| Compound | Symmetry | Case | Method | Result |
|---|---|---|---|---|
| Mg2HgZn2Se5 | R3m | (11-20) surface, 8.3 Å film | hybrid DFT (HSE06) | mean distance to the nearest neighbour 2.481 Å; distance between the film's outermost nuclei 7.177 Å; shortest distance between two atoms 2.393 Å |
| PdNiCu | No. 107 | (110) surface, 5.6 Å film | DFT (r2SCAN) | mean distance to the nearest neighbour 2.467 Å; distance between the film's outermost nuclei 3.966 Å; shortest distance between two atoms 2.426 Å |
| LaRhNiAl₂ | No. 129 | (100) surface, 8.5 Å film | DFT (r2SCAN) | mean distance to the nearest neighbour 2.541 Å; distance between the film's outermost nuclei 6.774 Å; shortest distance between two atoms 2.354 Å |
| RbScGeBr6 | P312 | (11-20) surface, 14.0 Å film | DFT-PBEsol | mean distance to the nearest neighbour 2.666 Å; distance between the film's outermost nuclei 13.14 Å; shortest distance between two atoms 2.440 Å |
| MgNi₂Cu₃ | No. 166 | (0001) surface, 12.5 Å film | DFT (r2SCAN) | mean distance to the nearest neighbour 2.473 Å; distance between the film's outermost nuclei 11.19 Å; shortest distance between two atoms 2.428 Å |
| BaPdInGa | No. 160 | (112̄0) surface, 8.9 Å film | DFT (r2SCAN) | mean distance to the nearest neighbour 2.780 Å; distance between the film's outermost nuclei 7.442 Å; shortest distance between two atoms 2.527 Å |
| Ba₃Au₂Ge₄ | - | (001) film, about 9 Å thick (on the ordered crystal's own axes), with Sr for the outermost Ba | DFT-PBEsol | mean distance to the nearest neighbour 2.779 Å; height between the outermost atoms 6.616 Å; distance from a replaced site to the nearest atom of the rest of the film 3.278 Å |
| Ga₃NPAs | No. 44 | (100) surface, 5.5 Å film | hybrid DFT (HSE06) | mean distance to the nearest neighbour 2.164 Å; distance between the film's outermost nuclei 4.527 Å; shortest distance between two atoms 1.941 Å |